DFT results

PBEsol run on Ga3Ag2 in P-3m1, lattice parameters set to Ni2Ga3 values (remark: doubtful) finished: DOS within ~0.2 eV of EF = 0.309 states/eV per atom
optB88-vdW run on Zn2SrN2 in P2/m, -0.8% [100] uniaxial strain finished: cell volume per atom = 15 Å³/atom